## ScPt₅Ge (P4/mmm, no. 123)
DFT-LDA results
average energy of a set of vacancies: 1.97 eV

## Sc2Hf3Si3 (P63/mcm)
r2SCAN meta-GGA results
average energy of a set of vacancies: 2.67 eV